Calculated properties

Task: estimate the DFT-LDA result for monoclinic PbSnI₄ [P2/m] (remark: doubtful: it includes the strain energy of another functional's geometry).
Answer: mixing enthalpy with respect to P3̄m1 PbI₂ and P3̄m1 SnI₂ 0.324 meV atom⁻¹

Q: What does PBEsol+D3(BJ) give for SnPb3I8 [P-3m1] (remark: doubtful: it includes the strain energy of another functional's geometry)?
A: The mixing enthalpy with respect to P3̄m1 PbI₂ and P3̄m1 SnI₂ is 0.284 meV atom⁻¹.